We ran r2SCAN on cubic SrGaF6 (Fm-3m, No. 225) and found that its absorption of a small sphere in water (400 to 700 nm) is 2.6 μm²/μm³ and its absorption of a small sphere in water (700 to 1350 nm) is 0.60 μm²/μm³.
When monoclinic CuAs3O8 (C2/m, No. 12) is calculated with r2SCAN shifted to the HSE06 gap, the refractive index at 589 nm (at 34° from c) is 1.24, the refractive index at 589 nm (along b) is 1.83 and the refractive index at 589 nm (at 42° from a) is 2.52.
When monoclinic Pd5B (P21/c, No. 14) is calculated with r2SCAN, the energy of formation is -0.23 eV/atom.
When CuC5N2H5I (P-1) is calculated with r2SCAN+rVV10, the electrons per atom (filled shells, H 1s) is 0.6, the band centre from the valence band top (filled shells, H 1s) is -6.61 eV, the electrons per atom (filled shells, I 5p) is 5.5 and the band centre from the valence band top (filled shells, I 5p) is -2.79 eV.
We ran r2SCAN on tetragonal PdPt5 (P4/mmm, No. 123) (remark: metallic, and in good metals electrons carry most of the heat) and found that its electronic thermal conductivity by Wiedemann Franz at 300 K is 61 W/(m K), its bulk over shear modulus is 4.20, its longitudinal sound speed is 4.07 km/s, its transverse sound speed is 1.73 km/s, its mean sound speed is 1.96 km/s, its Debye temperature is 235 K and its minimum lattice thermal conductivity is 0.68 W/(m K).
We ran r2SCAN+rVV10 on monoclinic PtSe2Cl2 (C2/m, No. 12) and found that its field gradient Vzz (Se) is 30.0 ×10²¹ V/m², its field gradient's asymmetry (Se) is 0.45, its field gradient Vzz (Cl) is 27.7 ×10²¹ V/m², its field gradient's asymmetry (Cl) is 0.09, its quadrupole coupling size (Cl) is 54.7 MHz and its highest NQR line (Cl) is 27.4 MHz.
When K3CePa3Se8 (R-3m) is calculated with r2SCAN+rVV10, the magnetisation is 0.15 T and the spin polarisation at Fermi level is 100 %.
When monoclinic TiAsSe4 (C2/m, No. 12) is calculated with r2SCAN+rVV10, the unscreened plasma energy of free electrons is 2.98 eV, the least unscreened plasma energy over polarisations is 1.42 eV, the lowest plasmon is 7.42 eV, the sunlight absorbed by an opaque piece is 59 %, the daylight through a 10 nm film is 45 % and the width of hyperbolic range is 0.30 eV.
We ran r2SCAN+rVV10 on TlAgNpCl6 (P-31c) and found that its hole mass (in the ab plane) is 3.0 m_e and its hole mass (along c) is 2.6 m_e.
When monoclinic FeI2 (C2/m, No. 12) is calculated with r2SCAN+U+rVV10, the mean Bader basin volume (Fe) is 13.2 Å³ and the mean Bader basin volume (I) is 41.9 Å³.
We ran HSE06 on Ca5AsN5 (Pbcm) and found that its calculated band gap is 2.88 eV.
We ran r2SCAN on PdAuZn6 (C2/m) and found that its elastic constant (C11) is 189 GPa, its elastic constant (C12) is 114 GPa, its elastic constant (C13) is 68.7 GPa, its elastic constant (C22) is 164 GPa, its elastic constant (C23) is 81.2 GPa and its elastic constant (C33) is 154 GPa.
We ran r2SCAN on monoclinic Au2InGaO6 (C2/c, No. 15) and found that its calculated least direct gap is 1.48 eV and its calculated band gap with spin-orbit coupling is 1.45 eV.
We ran r2SCAN+rVV10 on monoclinic Li3VO4·8H2O (Pc, No. 7) and found that its calculated least direct gap is 4.44 eV.
When orthorhombic Ag2ZnGa3 (Pmm2, No. 25) is calculated with r2SCAN, the states at the Fermi level is 0.30 per eV per atom.
When orthorhombic ordered RbI0.75Cl0.25 (Cmmm, No. 65) is calculated with r2SCAN with spin–orbit coupling, the valence spin splitting is 0.00 meV, the valence spin splitting coefficient α is 0.00 eV Å, the conduction spin splitting is 0.00 meV and the conduction spin splitting coefficient α is 0.00 eV Å.